First-principles data

| Crystal | Symmetry | Case | Functional | Remark | Result |
|---|---|---|---|---|---|
| Zn₃Cu₄Mg | P4/mmm | neutral Zn-site vacancy (site 3 of 3), 32-atom cell, from the pure elements | HSE06 | doubtful: it includes the strain energy of another functional's geometry | formation energy 1.16 eV |
| Ga8P3As4Sb | Pm | Sn substituting for As (site 2 of 4), 1 in 8 | LDA | - | calculated gap between filled and empty levels 0.000 eV |
| CrP2 | C2/m | (100) surface, 14.1 Å film | r²SCAN+rVV10 | - | work function 4.70 eV |
| ZrHf₄S₁₀ | P-3m1 | neutral S-site vacancy (site 2 of 5), 60-atom cell | LDA | doubtful: the moment doesn't fit the electron count, so bands are partly filled on this k-mesh | net spin moment of the cell 0.942 μB; largest spin moment on one atom 0.116 μB |
| Sn₄SrBaO₆ | Amm2 | - | PBEsol | - | hole mass (harmonic mean over directions) 0.247 m_e |
| Zn₆NiFe₃V₂ | I4mm | - | r²SCAN | doubtful | density of states within about 0.4 eV of the Fermi level 0.501 states/eV per atom; spin polarisation near the Fermi level -21.78 %; largest spin moment on one atom 2.924 μB; energy of mixing from VNi2Zn3 and VFe2Zn3 in the P4/mmm structure 1.644 meV/atom |
| kaliochalcite (KH₃Cu₂S₂O₁₀) | - | - | r²SCAN | - | calculated widest gap near the Fermi level 3.199 eV; calculated gap between filled and empty levels 1.200 eV |
| AlSiO₃ | P-31m | (10-10) surface, 12.3 Å film | HSE06 | - | calculated band gap 5.09 eV |
| Cu₄Ni₅ | I4/mmm | (001) surface, 7.0 Å film | HSE06 | doubtful: the cells may be in different spin or electronic states, so their differences needn't come from the stated change | magnetic moment 0.47 μB per atom |
| GaBi2 | I4/mmm | (110) surface, 13.2 Å film | HSE06 | doubtful: it includes the strain energy of another functional's geometry | surface energy 0.30 J/m² |
| Pt₂SnSTe₃Se₂ | Cm | - | HSE06+D3(BJ) | - | density of states within about 0.4 eV of the Fermi level 0.125 states/eV per atom |
| Ga₅Co | I4/mcm | neutral Co-site vacancy, 24-atom cell | LDA | - | density of states within about 0.4 eV of the Fermi level 0.361 states/eV per atom |
| CuAl2-type NiTa₂ | I4/mcm | Na incorporated on the Ta sublattice, 1 in 16 | HSE06 | - | substitution energy 3.72 eV |
| BaIrCu | C2/m | (100) surface, 5.3 Å film | r²SCAN | - | mean distance to the nearest neighbour 2.669 Å; distance between the film's outermost nuclei 3.291 Å; shortest distance between two atoms 2.456 Å |
| Mg₄Ca₃Sr | P4/mmm | neutral antisite Sr on the Mg sublattice, 32-atom cell, from the pure elements | PBEsol | - | formation energy 0.64 eV |
| Sr₅BaO₆ | C2/m | (010) surface, 11.0 Å film | r²SCAN | - | electron affinity 1.04 eV |
| CaAu4Ag2 | I4/mmm | - | LDA | - | density of states within about 0.4 eV of the Fermi level 0.334 states/eV per atom |
| Bi₂Ba₅O₂ | C2/m | (110) surface, 10.3 Å film | PBEsol | - | ionization energy 3.25 eV |
| Co₄Mn₂PdFe₂ | C2/m | - | PBEsol | doubtful | mean distance from Mn to its 12 nearest neighbours 2.470 Å; mean distance from Co to its 12 nearest neighbours 2.485 Å |
| Rh₆MnTa | P4/mmm | Hf incorporated on the Ta sublattice, 1 in 4 | r²SCAN | - | lattice constant a 5.439 Å; lattice constant c 3.841 Å; mean distance from the doped site to its 12 nearest neighbours 2.753 Å; change in volume per atom 0.513 % |
| Al₂Ga₄PSb₅ | P3m1 | Ge incorporated on the Ga sublattice (site 4 of 4), 1 in 12 | r²SCAN | doubtful: two programs disagree under PBEsol | net spin moment of the cell 0.359 μB |
| Al₂ZnSiAs₄ | I-42m | - | r²SCAN | - | volume 22.2 Å³ per atom |
| Sn₁₀CaSr₅ | Amm2 | - | SevenNet-0 (machine-learned potential) | - | transverse speed of sound in a polycrystal 1.171 km/s; elastic Debye temperature 124.5 K |
| BiY₂O₂ | I4/mmm | Ta incorporated on the Bi sublattice, 1 in 5 | PET-OMAD-S (machine-learned potential) | - | substitution energy 4.59 eV |